Simulation summary

| Formula | Space group | Theory | E$_f$ [eV/atom] |
|---|---|---|---|
| Ca$_5$HSb$_3$ | #140 | HSE06 | -1.1 |
| lithium magnesium boride LiMg$_2$B$_4$ | #71 | r²SCAN | 0.0 |
| tungsten technetium antimonide WTcSb | #216 | optB86b-vdW | 0.3 |
| thorium aluminum carbide Th$_2$Al$_2$C$_3$ | #12 | PBEsol | -0.3 |